compound	space group	case	theory	remark	distance from O to its nearest atom (in the bulk, charge 0) [Å]	Löwdin charge of O (in the bulk, charge 0) [e]	relaxation volume (in the bulk, charge 0) [Å³]
Si	Fd-3m	O dopant at an Si lattice site, 1/2⟨110⟩{001} Lomer edge dislocation,, Burgers vector 1/2⟨110⟩, line along ⟨110⟩, glide plane (001), core structure: 5/7 ring, one defect per 15.4 Å of line	r²SCAN	the crystal between the cell's cores is strongly sheared	1.69	-0.78	-13.0